Simulation summary

| crystal | symmetry | method | average volume per atom [Å³/atom] |
|---|---|---|---|
| SrCuIn2 | Cmcm | r²SCAN | 24.6 |
| Mn3SnO8 | P63mc | r²SCAN+U | 11.0 |
| PaSc2Fe2 | Immm | r²SCAN | 17.9 |
| Bi2CrO6 | P4_2/mnm | r²SCAN | 12.9 |
| Zr6TaIn5 | Cmmm | r²SCAN | 21.7 |
| BeICl | C2/m | r²SCAN+rVV10 | 28.7 |
| Pb3OSeS | P2_1/m | r²SCAN+rVV10 | 24.8 |
| Ag3Zn4Ga2 | P3m1 | r²SCAN | 16.1 |
| CrPO2 | P2/c | r²SCAN+U | 11.1 |
| La12Co6Ag | Im-3 | r²SCAN | 27.6 |
| LaNp4O12 | P-1 | r²SCAN+U | 17.3 |
| La2PtGa3 | Pmm2 | r²SCAN | 23.5 |
| SrCa5O6 | C2/m | r²SCAN | 14.3 |
| Hf2Rh3Zn | P-3m1 | r²SCAN | 15.9 |
| La2RuPdN | P4/mmm | r²SCAN | 20.9 |
| Sc3TiRu4 | P4/mmm | r²SCAN | 15.8 |
| BaAg2Se2 | I4_1/amd | r²SCAN+rVV10 | 28.8 |
| C13H11CuN3O2S | P-1 | r²SCAN+rVV10 | 9.9 |
| InNp2F8 | C2/m | r²SCAN | 15.8 |
| BaSr2SbN | P4/mmm | r²SCAN+rVV10 | 29.4 |
| Cs2SnBrCl3 | I4mm | r²SCAN+rVV10 | 37.9 |
| ordered CsYSe0.5S1.5 | P3m1 | r²SCAN+rVV10 | 29.4 |
| Zr3AlC | Cmcm | r²SCAN | 18.2 |
| Lu2Co3Si5 | C2/c | r²SCAN | 14.1 |